Simulation summary

When Zr3N2 (space group R-3m, #166) (4.5 GPa) is calculated with GGA-PBEsol, the volume is 13.9 Å³/atom.
When Si7C (space group Pmm2, #25) (+1.2% axial strain in the [010] direction) is calculated with r²SCAN, the strain-induced change in total energy is 1.587 meV atom⁻¹ and the axial stress under uniaxial loading (tensile positive) is 2.354 GPa.
We ran r²SCAN+D3(BJ) on CsHO (space group Cmc21, #36) (+3% (001) biaxial strain, out-of-plane dimension fixed) and found that its static relative permittivity is 12.9.
When CsIrS2 (space group P-3m1, #164) is calculated with GGA-PBEsol, the Debye temperature (elastic) is 283.1 K.
When Mg3SSe2 (space group Immm, #71) (biaxially strained by -2% in the (001) plane) is calculated with GGA-PBEsol (remark: without LO-TO splitting), the ω_max(Γ) is 278 1/cm.
We ran PBEsol+DMFT on LiRhF6 (space group R-3, #148) and found that its calculated Eg is 0.48 eV.
When PdPt5Ag2 (space group Immm) (-1.6% uniaxial strain along [001]) is calculated with EAM (force field), the strain-induced change in total energy is 1.474 meV atom⁻¹ and the axial stress under uniaxial loading (tensile positive) is -1.971 GPa.
When LaIn2AuO6 (space group P-1, #2) is calculated with r²SCAN (remark: without LO-TO splitting), the ω_max(Γ) is 615 1/cm.